Simulation summary

Compound; Symmetry; Theory; Remark; Largest local moment [Bohr magnetons]; Magnetization [T]; Energy change from FM to the most stable non-FM ordering [meV per magnetic atom]
Li2FeI4; Pnma; r²SCAN; -; 3.45; 0.00; -20
Sr15Cu8ZnIr8O48; P1; r2SCAN+U; -; 1.12; 0.00; -31
CsGdSiS4; P212121; r²SCAN; the magnetic order is undecided; 6.98; 0.00; 0.0
Na8Li9Fe4O16; P1; r2SCAN+U; -; 3.69; 0.00; -2